Calculated properties

Crystal & Space group & Functional & Remark & Magnetization M [μ_B/atom] \\
\hline
YMn2Co2 & I4/mmm, tetragonal & DFT (PBEsol) & doubtful & 0.00 \\